Relaxed structures from a DFT study of Zn on Hf's site near the interface of amorphous HfO2 on amorphous InGa3Zn2O8

They can include metastable forms and reference structures, such as a clean host or a free molecule. Learned potentials proposed many of the starting structures, and made any amorphous part.

A periodic cell (Ga30Hf39In10O160Zn21, charge -1, net moment 1 μB), relaxed in HSE06:
260
Lattice="11 0 0 0 11 0 0 0 25.96" pbc="T T T"
O 8.302 1.566 0.017
Ga 0.913 4.743 0.099
O 6.169 8.444 0.051
O 0.752 1.427 0.516
Ga 1.733 9.476 0.473
O 4.198 0.024 0.658
O 4.485 5.766 0.697
O 3.336 8.493 0.825
O 10.255 5.826 0.924
O 0.416 8.158 0.874
Zn 4.743 1.871 0.969
In 9.85 2.473 1.174
O 7.753 9.975 1.262
Zn 7.327 0.863 1.627
O 1.816 5.486 1.577
O 7.164 5.846 1.698
Zn 7.039 7.977 1.775
In 9.804 9.783 1.827
Zn 5.674 4.58 2.03
Ga 4.466 9.8 2.026
O 1.077 10.379 1.993
O 6.193 2.642 2.132
Ga 1.467 1.3 2.231
Ga 0.523 6.753 2.203
O 3.195 2.059 2.267
In 3.464 6.772 2.355
O 8.955 7.768 2.352
O 9.39 0.844 2.486
O 0.625 3.055 2.48
Ga 8.894 5.644 2.514
O 8.937 3.757 2.59
Zn 2.602 3.867 2.726
O 5.178 8.088 2.818
O 5.8 0.06 2.946
O 1.751 7.798 3.117
O 4.212 4.954 3.356
O 10.608 5.837 3.534
O 3.38 10.153 3.492
Zn 7.52 2.921 3.566
Zn 4.109 1.006 3.72
Ga 1.562 9.604 3.706
Ga 0.144 4.116 3.929
O 10.28 9.611 3.985
O 1.183 0.749 4.123
O 8.212 6.028 4.312
Ga 6.75 10.635 4.434
In 10.093 0.776 4.497
In 9.023 7.951 4.489
O 1.89 4.327 4.606
Ga 5.384 7.867 4.681
O 7.051 8.862 4.66
O 3.492 6.936 4.904
O 8.039 0.916 4.958
O 10.257 2.967 5.059
O 6.618 3.556 5.1
Ga 3.469 5.095 5.152
O 3.705 1.937 5.306
Ga 7.217 5.191 5.551
O 1.598 9.274 5.569
O 5.902 6.442 5.698
O 5.868 0.215 5.955
In 1.911 1.259 6.028
Zn 5.073 2.918 6.166
Ga 2.759 8.034 6.152
O 4.567 8.693 6.362
O 9.704 7.9 6.458
O 10.797 0.32 6.574
Ga 7.431 1.076 6.747
Zn 10.993 9.323 6.658
Ga 10.448 3.392 6.819
O 4.085 4.545 6.831
Ga 4.735 10.384 7.101
O 1.054 2.636 7.334
O 10.534 5.139 7.308
O 7.934 5.187 7.281
Zn 5.653 7.235 7.396
O 3.016 10.992 7.39
O 6.321 2.305 7.57
O 9.093 2.327 7.595
Ga 9.119 6.605 7.617
O 2.042 7.425 7.726
O 8.291 10.759 7.801
Ga 9.899 0.644 8.2
O 7.387 7.643 8.24
Zn 0.924 5.893 8.283
O 5.764 10.4 8.609
In 7.685 3.596 8.674
O 0.407 9.791 8.664
Ga 4.217 4.668 8.76
O 4.544 6.654 8.886
Ga 7.435 9.412 8.855
Ga 2.192 10.33 8.902
Zn 1.782 2.653 9.034
Zn 5.472 1.529 9.182
O 3.774 2.879 9.159
O 10.191 6.89 9.217
Ga 2.851 7.384 9.457
O 6.014 4.632 9.561
O 2.369 5.461 9.607
O 3.447 9.173 9.6
O 1.954 0.771 9.977
O 9.9 0.98 10.036
Ga 10.719 8.681 10.009
O 7.174 2.053 10.097
O 8.943 9.311 10.127
In 6.321 6.642 10.178
O 8.862 4.153 10.446
O 6.421 8.836 10.482
O 1.331 7.82 10.609
Ga 9.549 5.86 10.681
Ga 4.86 9.887 10.677
O 4.828 0.707 10.781
O 1.122 3.145 10.769
Ga 8.307 0.937 11.017
Zn 0.481 0.44 11.135
In 3.314 1.996 11.212
O 8.138 6.849 11.17
Ga 1.839 4.806 11.409
Zn 7.245 3.476 11.564
O 3.526 4.014 11.71
O 10.967 5.319 11.698
Ga 7.949 8.804 11.676
O 5.092 6.666 11.863
O 0.086 9.595 11.855
In 10.283 3.143 12.047
O 7.696 10.684 12.209
O 4.527 9.375 12.391
O 8.368 2.099 12.503
Ga 4.728 5.055 12.53
Ga 1.128 8.03 12.496
O 10.993 1.287 12.82
O 2.102 6.314 12.824
O 2.816 0.947 12.927
O 6.219 4.104 12.977
Zn 5.693 8.053 13.188
O 1.268 3.713 13.349
O 10.589 7.402 13.414
O 7.6 8.239 13.362
Zn 10.388 10.414 13.47
Zn 3.455 10.219 13.632
O 9.702 4.194 13.822
Hf 0.245 5.516 13.88
Hf 7.416 0.793 14.095
Hf 1.566 1.934 14.112
O 2.107 8.612 14.053
O 4.299 5.242 14.374
Zn 8.915 7.457 14.535
O 5.731 2.014 14.717
Hf 3.174 6.92 14.713
O 8.929 10.675 14.731
O 4.915 7.934 14.964
Hf 5.73 4.005 15.051
O 0.535 10.789 15.063
O 8.474 2.122 15.339
O 6.128 10.608 15.273
O 1.652 5.68 15.368
O 3.03 2.435 15.502
O 3.298 10.578 15.528
O 7.321 5.041 15.598
O 10.068 5.938 15.622
O 0.404 2.185 15.764
Hf 9.132 4.077 15.825
Hf 9.944 0.84 16.113
Hf 4.605 0.976 16.125
O 7.943 7.88 16.157
Hf 1.571 9.445 16.156
Hf 6.152 8.846 16.438
O 2.703 7.673 16.597
O 10.989 8.103 16.705
O 5.399 3.929 17.03
O 10.952 4.105 17.064
Hf 0.673 6.195 17.091
Hf 1.825 2.976 17.161
O 10.089 10.373 17.504
O 5.959 1.202 17.614
O 5.471 7.182 17.553
O 8.432 4.268 17.73
Hf 9.122 8.478 17.747
Hf 6.836 5.615 17.808
O 9.526 1.83 17.88
O 3.502 1.861 17.882
O 4.928 9.713 17.916
O 7.471 9.669 17.909
O 2.162 10.06 17.895
O 2.172 4.825 18.001
O 1.061 1.746 18.548
Hf 3.655 8.09 18.453
O 8.221 6.832 18.687
Hf 5.272 2.824 18.812
Hf 10.051 3.644 18.92
O 10.733 5.753 18.907
O 1.637 7.502 18.985
Hf 6.391 10.926 19.217
Hf 10.057 0.415 19.258
Hf 2.684 0.474 19.323
O 6.058 4.755 19.414
O 10.114 8.404 19.537
O 3.824 6.457 19.67
O 6.91 2.094 19.814
Hf 1.769 5.611 19.917
O 4.637 0.932 19.959
O 3.248 9.419 20.107
O 8.343 10.787 20.116
O 0.765 10.775 20.162
O 0.736 3.877 20.292
O 8.867 4.519 20.307
O 9.879 2.073 20.441
O 4.174 3.442 20.437
Hf 9.444 6.49 20.466
Hf 0.921 8.764 20.532
O 6.091 9.755 20.936
O 2.399 1.552 21.132
Hf 4.731 5.315 21.171
Hf 7.59 3.248 21.31
O 0.392 6.75 21.257
O 8.037 7.658 21.335
Hf 0.593 2.244 21.519
O 2.65 5.571 21.729
Hf 8.095 9.608 21.804
Hf 4.335 8.967 21.914
O 10.281 9.41 21.9
Hf 4.214 2.067 22.048
O 6.635 4.923 21.964
O 5.246 7.164 22.015
O 2.262 8.392 22.127
O 4.51 -0.001 22.407
O 6.231 2.197 22.541
O 9.143 5.73 22.573
O 8.733 2.741 22.902
O 4.246 3.999 22.915
Hf 7.228 6.666 22.989
O 0.598 3.408 23.104
Hf 1.593 6.716 23.064
O 0.325 0.933 23.166
O 7.028 8.725 23.402
O 8.658 10.671 23.471
Hf 9.764 4.248 23.796
Hf 10.679 10.101 23.758
O 3.252 1.535 23.898
O 0.324 8.135 23.955
O 4.167 9.029 23.981
O 3.061 6.356 24.399
Hf 7.137 2.266 24.461
O 0.298 5.739 24.503
O 5.759 6.038 24.458
Zn 4.311 10.932 24.633
Hf 1.387 1.895 24.667
O 6.292 0.37 24.818
Hf 4.146 4.522 24.81
O 8.348 6.914 24.808
O 8.031 4.108 24.879
O 1.427 10.446 24.934
Hf 7.51 9.825 25.102
Hf 4.541 7.573 25.274
O 5.435 3.053 25.416
O 2.374 3.696 25.405
Hf 10.183 7.329 25.4
O 10.692 3.431 25.491
O 9.6 9.406 25.479
Zn 7.221 5.584 25.781

A periodic cell (Ga30Hf39In10O160Zn21, charge -2), relaxed in HSE06:
260
Lattice="11 0 0 0 11 0 0 0 25.96" pbc="T T T"
O 8.3 1.588 0.027
Ga 0.874 4.805 0.117
O 6.16 8.451 0.06
O 0.711 1.437 0.519
Ga 1.734 9.488 0.47
O 4.169 0.009 0.622
O 4.468 5.738 0.726
Zn 4.718 1.851 0.918
O 10.24 5.856 0.927
O 0.399 8.18 0.882
O 3.318 8.485 0.856
In 9.842 2.486 1.172
O 7.752 9.983 1.262
Zn 7.307 0.866 1.608
O 1.789 5.522 1.613
O 7.155 5.85 1.692
Zn 7.033 7.986 1.767
In 9.801 9.803 1.815
Zn 5.641 4.578 1.986
Ga 4.446 9.8 2.003
O 1.075 10.392 1.993
O 6.159 2.638 2.129
Ga 1.455 1.31 2.216
O 3.182 2.065 2.247
Ga 0.501 6.791 2.221
In 3.446 6.774 2.373
O 8.947 7.78 2.358
O 9.383 0.857 2.492
O 0.619 3.069 2.486
Ga 8.88 5.661 2.508
O 8.935 3.774 2.594
Zn 2.585 3.877 2.712
O 5.169 8.087 2.826
O 5.794 0.058 2.932
O 1.732 7.819 3.147
O 4.197 4.942 3.368
Zn 7.488 2.956 3.53
O 10.589 5.855 3.544
O 3.38 10.167 3.487
Zn 4.112 1.024 3.689
Ga 1.56 9.628 3.709
Ga 0.129 4.131 3.926
O 10.274 9.622 3.991
O 1.176 0.757 4.123
O 8.195 6.041 4.311
Ga 6.74 10.633 4.42
In 10.085 0.787 4.494
In 9.017 7.961 4.487
O 1.869 4.325 4.62
Ga 5.383 7.861 4.678
O 7.043 8.864 4.672
O 3.482 6.928 4.906
O 8.037 0.892 4.97
O 10.247 2.974 5.058
O 6.629 3.551 5.105
Ga 3.455 5.084 5.151
O 3.709 1.946 5.288
Ga 7.214 5.193 5.55
O 1.602 9.293 5.579
O 5.892 6.438 5.704
O 5.853 0.211 5.946
In 1.917 1.271 6.016
Ga 2.748 8.032 6.144
Zn 5.076 2.919 6.156
O 4.558 8.688 6.364
O 9.702 7.904 6.459
O 10.793 0.328 6.58
Zn 10.985 9.333 6.649
Ga 7.414 1.06 6.742
Ga 10.45 3.395 6.815
O 4.079 4.538 6.832
Ga 4.728 10.38 7.096
O 1.06 2.645 7.326
O 10.534 5.143 7.305
O 7.935 5.187 7.28
O 3.017 0.007 7.389
Zn 5.647 7.239 7.396
O 6.319 2.299 7.567
O 9.099 2.337 7.602
Ga 9.12 6.604 7.615
O 2.043 7.417 7.722
O 8.284 10.761 7.807
Ga 9.89 0.654 8.196
O 7.385 7.641 8.237
Zn 0.927 5.887 8.28
O 5.761 10.394 8.603
In 7.683 3.593 8.67
O 0.411 9.777 8.661
Ga 4.212 4.664 8.756
O 4.543 6.654 8.887
Ga 7.433 9.408 8.855
Ga 2.19 10.328 8.892
Zn 1.783 2.647 9.028
Zn 5.467 1.529 9.181
O 3.774 2.873 9.159
O 10.191 6.885 9.217
O 6.01 4.629 9.55
Ga 2.85 7.381 9.452
O 2.371 5.453 9.602
O 3.444 9.171 9.592
O 1.949 0.766 9.969
O 9.898 0.972 10.033
Ga 10.722 8.673 10.008
O 7.171 2.049 10.096
O 8.944 9.303 10.125
In 6.319 6.634 10.177
O 8.859 4.149 10.443
O 6.42 8.83 10.479
O 1.335 7.809 10.607
Ga 9.549 5.852 10.681
Ga 4.859 9.883 10.671
O 4.822 0.702 10.776
O 1.128 3.139 10.765
Ga 8.306 0.933 11.016
Zn 0.48 0.427 11.128
In 3.306 1.99 11.213
O 8.137 6.843 11.164
Ga 1.843 4.798 11.411
Zn 7.251 3.472 11.569
O 3.531 4.008 11.709
O 10.968 5.308 11.694
Ga 7.951 8.799 11.675
O 5.096 6.655 11.864
O 0.087 9.583 11.851
In 10.289 3.135 12.053
O 7.69 10.678 12.203
O 4.53 9.365 12.383
O 8.372 2.094 12.499
Ga 4.73 5.045 12.54
Ga 1.131 8.014 12.495
O 10.99 1.273 12.807
O 2.105 6.297 12.819
O 2.807 0.929 12.915
O 6.221 4.094 12.978
Zn 5.699 8.045 13.186
O 1.264 3.692 13.345
O 10.591 7.386 13.407
O 7.607 8.227 13.359
Zn 10.397 10.407 13.47
Zn 3.459 10.207 13.628
O 9.702 4.189 13.82
Hf 0.25 5.502 13.883
O 2.11 8.599 14.043
Hf 7.413 0.783 14.099
Hf 1.562 1.908 14.118
O 4.306 5.234 14.381
Zn 8.919 7.44 14.542
O 5.727 2.007 14.722
Hf 3.178 6.916 14.72
O 8.938 10.671 14.723
O 4.922 7.923 14.958
Hf 5.74 3.998 15.067
O 0.557 10.809 15.052
O 8.465 2.113 15.337
O 6.135 10.595 15.256
O 1.657 5.672 15.368
O 3.018 2.415 15.498
O 3.301 10.564 15.517
O 7.337 5.024 15.593
O 10.076 5.925 15.618
O 0.376 2.211 15.745
Hf 9.147 4.059 15.835
Hf 9.946 0.84 16.11
Hf 4.61 0.961 16.135
O 7.956 7.865 16.159
Hf 1.575 9.446 16.165
Hf 6.16 8.837 16.439
O 2.711 7.675 16.596
O 10.995 8.097 16.698
O 5.399 3.938 17.037
O 10.959 4.111 17.073
Hf 0.68 6.191 17.099
Hf 1.825 2.978 17.158
O 10.114 10.371 17.49
O 5.972 1.206 17.595
O 5.483 7.175 17.556
O 8.444 4.27 17.732
Hf 6.845 5.607 17.825
Hf 9.131 8.476 17.755
O 9.532 1.836 17.868
O 3.506 1.868 17.877
O 4.928 9.71 17.876
O 7.487 9.673 17.886
O 2.165 10.076 17.884
O 2.175 4.825 17.996
O 1.06 1.741 18.524
Hf 3.67 8.078 18.468
O 8.225 6.833 18.697
Hf 5.277 2.813 18.83
Hf 10.061 3.647 18.932
O 10.737 5.76 18.909
O 1.648 7.508 18.982
Hf 10.098 0.425 19.244
Hf 6.42 10.929 19.215
Hf 2.708 0.474 19.325
O 6.091 4.737 19.426
O 10.123 8.405 19.537
O 3.82 6.418 19.652
O 6.926 2.081 19.814
O 4.655 0.903 19.923
Hf 1.779 5.624 19.924
O 3.272 9.422 20.091
O 8.387 10.799 20.091
O 0.794 10.775 20.152
O 0.751 3.885 20.283
O 8.879 4.515 20.32
O 9.918 2.072 20.432
O 4.227 3.408 20.47
Hf 9.452 6.492 20.481
Hf 0.933 8.774 20.546
O 6.163 9.723 20.863
O 2.403 1.575 21.108
Hf 4.722 5.313 21.206
Hf 7.56 3.264 21.315
O 0.398 6.757 21.263
O 8.064 7.676 21.342
Hf 0.609 2.265 21.53
O 2.647 5.586 21.739
Hf 8.102 9.626 21.779
Hf 4.379 9.101 21.928
O 10.306 9.439 21.892
O 6.634 4.936 21.978
O 5.262 7.175 21.994
Hf 4.207 1.979 22.108
O 2.263 8.421 22.123
O 4.383 10.996 22.496
O 6.235 2.201 22.56
O 9.128 5.755 22.574
O 8.729 2.767 22.891
O 4.253 4.021 22.919
Hf 7.181 6.704 22.971
O 0.584 3.449 23.106
Hf 1.612 6.758 23.072
O 0.33 0.966 23.168
O 6.991 8.769 23.374
O 8.658 10.68 23.463
Hf 9.748 4.28 23.788
Hf 10.687 10.131 23.755
O 3.197 1.724 23.982
O 0.314 8.16 23.954
O 4.163 8.944 24.004
O 3.037 6.337 24.429
Hf 7.13 2.281 24.466
O 0.275 5.776 24.503
O 5.743 6.038 24.468
Zn 4.251 10.929 24.542
Hf 1.352 1.987 24.677
O 6.29 0.388 24.843
Hf 4.109 4.497 24.803
O 8.323 6.966 24.801
O 8.028 4.125 24.884
O 1.433 10.444 24.931
Hf 7.494 9.834 25.086
Hf 4.531 7.552 25.299
O 5.44 3.067 25.431
Hf 10.164 7.362 25.39
O 10.672 3.47 25.497
O 2.326 3.761 25.47
O 9.595 9.437 25.479
Zn 7.214 5.607 25.768

A periodic cell (Ga30Hf39In10O160Zn21, charge +1, net moment 1 μB), relaxed in HSE06:
260
Lattice="11 0 0 0 11 0 0 0 25.96" pbc="T T T"
O 8.29 1.495 0.003
O 6.192 8.454 0.019
Ga 0.895 4.757 0.128
O 0.878 1.287 0.383
Ga 1.734 9.417 0.6
O 4.258 0.031 0.68
O 4.488 5.827 0.671
O 3.347 8.501 0.827
O 10.292 5.805 0.898
O 0.375 8.163 0.928
Zn 4.774 1.882 0.993
In 9.74 2.509 1.165
O 7.733 9.963 1.284
O 1.831 5.473 1.597
Zn 7.317 0.847 1.672
O 7.165 5.847 1.701
Zn 7.031 7.973 1.777
In 9.776 9.767 1.859
O 1.052 10.395 2.035
O 6.237 2.625 2.144
Zn 5.731 4.563 2.094
Ga 4.496 9.82 2.06
Ga 0.532 6.737 2.234
Ga 1.48 1.271 2.263
O 3.191 2.054 2.255
O 0.581 2.967 2.364
In 3.486 6.772 2.37
O 8.95 7.742 2.369
O 9.396 0.852 2.472
O 8.918 3.763 2.618
Ga 8.876 5.654 2.562
Zn 2.648 3.868 2.688
O 5.183 8.102 2.825
O 5.797 0.067 2.978
O 1.764 7.82 3.093
O 4.239 4.951 3.342
O 10.614 5.783 3.516
O 3.369 10.172 3.489
Zn 7.55 2.853 3.641
Zn 4.108 1.015 3.747
Ga 1.565 9.611 3.747
Ga 0.146 4.049 3.865
O 10.248 9.616 3.993
O 1.185 0.749 4.145
O 8.216 6.034 4.34
In 10.089 0.761 4.515
O 1.897 4.279 4.518
In 8.998 7.965 4.523
Ga 6.742 10.64 4.468
Ga 5.379 7.872 4.696
O 7.043 8.868 4.671
O 8.021 0.954 4.945
O 3.469 6.911 4.892
O 10.27 2.941 5.035
O 6.589 3.571 5.097
Ga 3.455 5.068 5.141
O 3.693 1.954 5.312
Ga 7.203 5.192 5.566
O 1.586 9.246 5.58
O 5.891 6.444 5.703
O 5.864 0.218 5.979
In 1.911 1.262 6.055
Zn 5.062 2.921 6.189
Ga 2.752 8.005 6.161
O 4.554 8.687 6.353
O 9.698 7.903 6.475
O 10.796 0.313 6.579
Zn 10.997 9.311 6.696
Ga 7.431 1.089 6.765
Ga 10.44 3.393 6.801
O 4.054 4.542 6.826
Ga 4.729 10.371 7.117
O 1.042 2.645 7.335
O 10.525 5.138 7.29
O 7.924 5.184 7.288
Zn 5.646 7.227 7.407
O 3.01 10.983 7.395
O 6.311 2.312 7.578
O 9.081 2.322 7.572
Ga 9.114 6.598 7.625
O 2.03 7.415 7.733
O 8.286 10.756 7.798
Ga 9.892 0.642 8.202
O 7.38 7.636 8.248
Zn 0.913 5.878 8.283
O 5.758 10.386 8.623
In 7.683 3.595 8.674
O 0.403 9.788 8.676
Ga 4.205 4.663 8.767
O 4.535 6.641 8.888
Ga 7.434 9.406 8.863
Ga 2.19 10.323 8.913
Zn 1.771 2.648 9.039
Zn 5.458 1.534 9.191
O 3.764 2.874 9.158
O 10.185 6.878 9.222
Ga 2.842 7.375 9.464
O 6.01 4.622 9.574
O 2.357 5.453 9.608
O 3.443 9.162 9.597
O 1.949 0.765 9.987
O 9.893 0.983 10.036
Ga 10.712 8.669 10.013
O 7.175 2.04 10.087
O 8.939 9.306 10.134
In 6.321 6.636 10.178
O 8.865 4.147 10.448
O 6.42 8.826 10.494
O 1.322 7.814 10.618
Ga 9.546 5.856 10.69
Ga 4.859 9.882 10.669
O 4.824 0.704 10.791
O 1.108 3.134 10.775
Ga 8.299 0.925 11.015
Zn 0.468 0.43 11.132
In 3.303 1.984 11.221
O 8.136 6.842 11.189
Ga 1.83 4.794 11.398
Zn 7.232 3.469 11.535
O 3.514 4.005 11.706
O 10.969 5.312 11.705
Ga 7.947 8.791 11.686
O 5.08 6.66 11.858
O 0.077 9.589 11.868
In 10.268 3.138 12.031
O 7.7 10.674 12.216
O 4.512 9.367 12.384
O 8.345 2.093 12.505
Ga 4.716 5.047 12.514
Ga 1.113 8.023 12.502
O 10.975 1.283 12.82
O 2.102 6.312 12.837
O 2.815 0.96 12.956
O 6.22 4.102 12.954
Zn 5.68 8.045 13.167
O 1.277 3.7 13.363
O 10.58 7.385 13.428
O 7.585 8.24 13.383
Zn 10.359 10.412 13.462
Zn 3.442 10.219 13.614
O 9.706 4.184 13.822
Hf 0.255 5.501 13.878
Hf 7.403 0.8 14.078
Hf 1.526 1.917 14.119
O 2.09 8.605 14.068
O 4.312 5.226 14.37
Zn 8.889 7.406 14.526
O 5.695 2.013 14.728
Hf 3.172 6.899 14.702
O 8.91 10.675 14.732
Hf 5.779 4.013 15.003
O 4.917 7.922 14.958
O 0.532 10.817 15.06
O 8.439 2.121 15.338
O 6.109 10.619 15.276
O 1.666 5.659 15.376
O 3.301 10.54 15.527
O 2.978 2.348 15.588
O 7.369 5.048 15.564
O 10.093 5.915 15.637
O 0.336 2.229 15.758
Hf 9.165 4.051 15.819
Hf 9.922 0.843 16.101
Hf 4.588 0.948 16.125
Hf 1.564 9.441 16.118
O 7.916 7.81 16.183
Hf 6.146 8.843 16.391
O 2.693 7.662 16.593
O 10.982 8.099 16.694
O 5.427 4.011 16.996
O 10.968 4.101 17.112
Hf 0.688 6.191 17.083
Hf 1.804 2.956 17.197
O 10.108 10.377 17.493
O 5.961 1.262 17.616
O 5.456 7.228 17.561
O 8.427 4.288 17.722
Hf 6.87 5.688 17.74
Hf 9.149 8.479 17.717
O 7.505 9.709 17.845
O 9.492 1.83 17.881
O 4.941 9.762 17.886
O 2.156 10.039 17.883
O 3.535 1.882 18.015
O 2.19 4.81 18.019
Hf 3.648 8.103 18.422
O 1.032 1.665 18.531
Hf 5.33 2.954 18.745
O 8.241 6.863 18.69
Hf 10.012 3.655 18.92
O 10.728 5.767 18.918
O 1.625 7.495 18.967
Hf 6.45 10.952 19.1
Hf 10.063 0.417 19.235
Hf 2.633 0.426 19.323
O 6.063 4.848 19.367
O 10.11 8.452 19.538
O 3.81 6.488 19.678
O 6.892 2.135 19.799
Hf 1.757 5.611 19.907
O 4.663 0.763 20.042
O 3.176 9.403 20.096
O 8.33 10.793 20.12
O 0.749 10.782 20.207
O 0.736 3.86 20.264
O 8.854 4.537 20.314
O 9.869 2.068 20.437
O 4.281 3.418 20.438
Hf 9.434 6.506 20.452
Hf 0.933 8.749 20.503
O 6.035 9.712 20.844
O 2.428 1.589 21.098
Hf 4.732 5.34 21.158
Hf 7.583 3.27 21.317
O 0.383 6.772 21.258
O 8.023 7.694 21.315
Hf 0.601 2.234 21.475
O 2.64 5.568 21.721
Hf 8.19 9.633 21.827
Hf 4.248 8.948 21.925
O 6.633 4.95 21.955
O 5.244 7.191 22.023
O 10.264 9.392 21.956
Hf 4.245 2.073 22.055
O 2.234 8.402 22.141
O 4.583 10.97 22.172
O 6.246 2.216 22.554
O 9.132 5.732 22.574
O 8.73 2.772 22.913
O 4.249 4.014 22.913
Hf 7.233 6.7 22.981
O 0.419 0.907 23.147
O 0.597 3.405 23.081
Hf 1.584 6.711 23.067
O 7.093 8.766 23.398
O 8.7 10.73 23.487
Hf 9.758 4.268 23.811
Hf 10.671 10.136 23.79
O 3.285 1.541 23.878
O 0.402 8.193 24.034
O 4.16 9.1 23.975
O 5.781 6.056 24.449
O 3.087 6.396 24.358
Hf 7.137 2.276 24.465
O 0.29 5.737 24.487
Hf 1.447 2.029 24.56
Zn 4.319 10.962 24.666
O 6.28 0.389 24.763
Hf 4.181 4.563 24.807
O 8.372 6.893 24.796
O 8.096 4.08 24.969
Hf 7.514 9.868 25.119
O 1.394 10.52 25.126
Hf 4.548 7.6 25.275
O 5.45 3.077 25.423
O 2.386 3.76 25.386
Hf 10.191 7.336 25.41
O 10.758 3.355 25.507
O 9.591 9.411 25.486
Zn 7.23 5.592 25.783
